{"compound": "amorphous InGaZnO4 (cooled at 270 K/ps)", "system": "O atom (bonded to 1 In and 2 Zn at 1.93 to 2.17 Å), defect-free, quenched sample 4", "method": "HSE06 on r2SCAN geometries", "remark": "such values missed their lab check; a learned potential made the glass", "quadrupole coupling C_Q of ¹⁷O [MHz]": -3.31}